Simulation summary

crystal	symmetry	system	theory	mean atomic volume [A^3/atom]
Cu₃TeSe	No. 6	superlattice period 2 + 2	DFT-PBEsol	18
Pt3PdSi2Ge2	P1	2 + 2 superlattice	DFT-PBEsol	15
MnCo₂Ni	No. 156	-	DFT-PBEsol	10
InAlPSb	No. 156	-	MACE-MPA-0 (machine-learned potential)	28